Computed values

At the LDA on r²SCAN+rVV10 geometries level, a freestanding (011)-oriented HfO2 thin film 8 cation layers thick, cut from the ferroelectric orthorhombic Pca2_1 phase (polarization along c, NH3 adsorbed on both sides, 1 per side per 37 Å² surface cell) (remark: not checked against measurements; it may have no barrier to the lower form; sensitive to the arrangement of H; only metastable) shows a difference in vacuum energy level, positively poled face minus negatively poled face of -2.20 eV.

According to LDA on r²SCAN+rVV10 geometries, a freestanding (101)-oriented ZrO2 thin film 8 cation layers thick, cut from the ferroelectric orthorhombic Pca2_1 phase (polarization along c, H2O adsorbed on both sides, 2 per side per 37 Å² surface cell) (remark: not checked against measurements; it may have no barrier to the lower form; sensitive to the arrangement of H; only metastable) has a difference in vacuum energy level, positively poled face minus negatively poled face of -1.82 eV.

According to r²SCAN on r²SCAN+rVV10 geometries, a freestanding (101)-oriented Hf0.5Zr0.5O2 thin film 8 cation layers thick, cut from the ferroelectric orthorhombic Pca2_1 phase (P along c, Hf and Zr ordered on alternate planes, 1 NH substituted for as many O per 37 Å² on each face) (remark: not checked against measurements; sensitive to the arrangement of H) has a difference in vacuum energy level, positively poled face minus negatively poled face of -1.61 eV.